Simulation summary

The ligand transfer O* + GeF4 → O-GeF3* + F*, which hands F to a top Zn atom (originally bonded to 3 O) on pristine wurtzite ZnO(10-10) (surface area of 1.34 nm² per cell) was studied in r2SCAN+rVV10 (remark: the saddle covers only a later part of the step), where its F-Zn separation at the saddle point (bond formed in the reaction) equals 1.96 Å, its Ge-O separation at the saddle point (bond formed in the reaction) equals 1.91 Å, its r(Ge-F) at the TS, bond broken equals 2.63 Å and its lower bound on the magnitude of the transition-state imaginary frequency equals 82 cm-1.